Computed values

DFT (r2SCAN) run on orthorhombic Sr2EuAs4 in Fdd2, orthorhombic finished: crystal density = 5.32 g cm⁻³, decomposition energy (negative if stable) = 8 meV atom⁻¹, energy of cohesion = 3.63 eV/atom, DOS(EF) = 0.12 per eV per atom
DFT (r2SCAN) run on hexagonal Eu2ZnGe3 in P63/mmc, hexagonal finished: crystal density = 7.04 g cm⁻³, decomposition energy (negative if stable) = -14 meV atom⁻¹, energy of cohesion = 3.56 eV/atom, DOS(EF) = 0.34 per eV per atom
G0W0 from HSE06 with spin-orbit coupling run on α-BaZn2As2 in Pnma, orthorhombic finished: E_inv (G0W0, negative for inverted bands) = 1.52 eV, G0W0 class margin = 1.52 eV
r2SCAN+rVV10 run on rock-salt calcium sulfide finished: net spin moment = 0.00 μ_B/atom
hybrid DFT (HSE06) run on orthorhombic BaTiOF4 in Pbcm, orthorhombic finished: calculated bandgap = 5.19 eV
DFT (r2SCAN) run on monoclinic Ca2Cu2Sn in C2/c, monoclinic finished: net spin moment = 0.00 μ_B/atom
DFT (r2SCAN) run on hexagonal InZr3N2 in P63/mmc, hexagonal finished: mean atomic volume = 15.6 Å^3/atom
r2SCAN+U run on MnF2 in Pbcn finished: E_form = -2.95 eV/atom [experiment: MnF2 (P42/mnm): formation enthalpy -190 kcal/mol (298 K)]
DFT (r2SCAN) run on monoclinic Ta2TeSe2 in P21/m, monoclinic finished: crystal density = 9.79 g cm⁻³, decomposition energy (negative if stable) = 13 meV atom⁻¹, energy of cohesion = 5.36 eV/atom, DOS(EF) = 0.39 per eV per atom
r2SCAN+U run on monoclinic Na2MgMnO4 in P2/c, monoclinic finished: energy cost of O2 loss = 5.78 eV per molecule, weight fraction released as O2 in the first step = 4.2 %
hybrid DFT (HSE06) run on hexagonal FeInO3 in P63/mmc, hexagonal finished: net spin moment = 0.00 μ_B/atom
r2SCAN+rVV10 run on monoclinic SrSi7N10 in Pc, monoclinic finished: compression modulus = 166 GPa
r2SCAN+rVV10 run on monoclinic TlSeS in C2, monoclinic, (31-1) surface finished: surface energy = 0.31 J m⁻²
diffusion Monte Carlo on cohesion (with LDA's fixed nodes) run on trigonal LiAsTeO6 in P-31c, trigonal finished: E_coh (DMC) = 3.89 eV/atom
DFT (r2SCAN) run on Ge2TeSe in R-3m finished: E_form = -0.06 eV/atom
DFT (r2SCAN) run on Ti8Nb in I4/mmm finished: E_form = 0.09 eV/atom